Simulation summary

InAl2N3 (indium aluminum nitride) (space group P-3m1), uniaxial strain ε = +1.6% along [11-20]
functional: r²SCAN
strain-induced change in total energy: 2.841 meV/atom
applied uniaxial stress (σ > 0 for tension): 5.987 GPa

SrZn2P2 (space group P-3m1)
functional: revTPSS
volume per atom: 20.3 Å3/atom

intermetallic CrRh3 (space group P63/mmc)
functional: PBEsol
volume per atom: 12.9 Å3/atom

BaSn3Pd (space group I4mm)
functional: PBEsol
ρ0 × λ (∥ c): 24.28 10⁻¹⁶ Ω m²

Sc4TiVPd6 (space group C2/m)
functional: rMS-RPBEl
net magnetic moment μ: 0.23 μB/atom

CoPt (space group P4/nmm)
functional: LDA+SOC
net magnetic moment μ: 0.97 μB/atom
lab value: CoPt (tetragonal, P4/mmm): saturation moment per atom 1.18 μB

Ti6Co4CuAg (space group I4/mmm)
functional: EAM (force field)
remark: doubtful: it relaxed to a cell whose proportions differ from the given one's by over 8%
VRH shear modulus G: 37.63 GPa
aggregate Young's modulus Y (VRH): 102.2 GPa
maximum phonon frequency at Γ (simulation cell): 312.8 cm⁻¹
enthalpy of mixing ΔH_mix from the P4/mmm end members Ti3Co2Cu and Ti3Co2Ag: 15.83 meV/atom
Poisson's ratio from the Hill-averaged bulk and shear moduli: 0.358
vL (polycrystal): 5.141 km s⁻¹

wurtzite BeO (space group P63mc)
functional: PBEsol
energy difference ΔE with respect to the zincblende phase: -7.01 meV/atom

rock-salt ScN (space group Fm-3m)
functional: PBEsol
DOS within ~0.4 eV of EF: 0.041 states/eV per atom

Ac4Se3STe2 (space group Cm), +1% uniaxial strain along [010]
functional: HSE06
computed Eg: 2.68 eV

Ca4Mg2BiAsSb2 (space group Pm)
functional: LDA
computed Eg: 0.48 eV

scheelite-type yttrium arsenate
functional: PBEsol
heat of formation: -2.48 eV per atom

CaZnO2 (calcium zinc oxide) (space group P3121)
functional: vdW-DF-cx
average electron effective mass: 0.38 m0

RuPt3Ni2 (space group P3m1)
functional: PET-OMat-S (machine-learned potential)
stiffness matrix element C44: 31.98 GPa
Poisson's ratio from the Hill-averaged bulk and shear moduli: 0.383
vL (polycrystal): 4.441 km s⁻¹
polycrystalline shear wave velocity: 1.935 km s⁻¹
θD from the mean sound velocity: 270.2 K

Ga6P2AsSb3 (space group P3m1), uniaxial strain ε = +2.4% along [0001]
functional: r²SCAN
length of lattice vector a: 4.112 Å
c lattice constant: 20.70 Å
density: 5.044 g/cm3
⟨dNN⟩: 2.497 Å
minimum distance from Ga to its nearest neighbors: 2.394 Å
maximum first-shell Ga–neighbour separation r_max: 2.704 Å

Sc2TiN2 (space group R-3m)
functional: MS0
remark: doubtful: it includes the strain energy of another functional's geometry
heat of formation: -1.52 eV per atom

HfZr2PbO8 (hafnium zirconium lead oxide) (space group I-42m)
functional: r²SCAN
maximum phonon frequency at Γ (simulation cell): 686.7 cm⁻¹

Mg2STe (space group I-42d), at 2 GPa
functional: vdW-DF3-opt2
volume per atom: 26.6 Å3/atom

intermetallic LiSrZrAu (space group F-43m)
functional: HSE06
computed Eg: 0.00 eV

RbO4Cl (space group I-42m)
functional: LDA
heat of formation: -0.98 eV per atom
lab value: RbO4Cl (Pnma): formation enthalpy -435 kJ/mol, or -0.751 eV/atom (298 K)

HfSiGe2O8 (space group Cmmm), at the lattice parameters of HfTiGe2O8
functional: HSE06
computed Eg: 3.58 eV

Ag2GeS2Te (space group Cmc21), +4.5% shear strain between [010] and [001]
functional: r²SCAN
strain-induced change in total energy: 2.178 meV/atom
tangential stress: 0.613 GPa

copper metavanadate (CuV2O6) (space group P-1)
functional: MACE-MPA-0 (machine-learned potential)
lowest optical-branch frequency at the BZ center (negative for an imaginary mode): 96.27 cm⁻¹

lithium oxide (Li2O) (space group Pnma), uniaxial strain ε = +0.8% along [100]
functional: PET-OMAD-S (machine-learned potential)
strain-induced change in total energy: 0.260 meV/atom
applied uniaxial stress (σ > 0 for tension): 1.374 GPa

intermetallic TiIr7 (space group Fm-3m), +2% (001) biaxial strain
functional: PET-OMat-S (machine-learned potential)
volume per atom: 14.9 Å3/atom

AlBP2 (space group P-4m2), pressurized to 8 GPa
functional: PBEsol on HSE06 bands + SOC
hole mobility μh at 300 K (averaged over directions): 522.0 cm²/Vs
hole drift mobility μp (⊥ c, T = 300 K): 525.4 cm²/Vs

Sn2Bi2TeS4 (space group Cm)
functional: PBEsol
heat of formation: -0.36 eV per atom

Ba2TiPbO6 (space group Fm-3m)
functional: rSCAN
volume per atom: 14.1 Å3/atom

Ba3La (space group Pmm2), on the lattice of Ba3Sr
functional: PBEsol
DOS within ~0.2 eV of EF: 1.961 states/eV per atom
direction-averaged ωp: 2.136 eV
bulk resistivity × MFP, directional mean: 26.15 10⁻¹⁶ Ω m²

NiMgGe (nickel magnesium germanide) (space group P4/nmm), at the lattice parameters of NiAlGe
functional: HSE06
DOS within ~0.2 eV of EF: 0.367 states/eV per atom

Ti4CoP (titanium cobalt phosphide) (space group I422)
functional: PBEsol+DMFT
largest paramagnetic-state d-shell local moment at long times: 0.185 μ_B
highest instantaneous on-site magnetic moment of the d electrons: 1.650 μ_B
QP mass enhancement: 1.226

TeO2 (space group Fdd2), +3% biaxial strain in the (001) plane, other dimensions held
functional: r²SCAN
⟨dNN⟩: 1.881 Å
minimum distance from Te to its nearest neighbors: 1.881 Å
maximum first-shell Te–neighbour separation r_max: 2.164 Å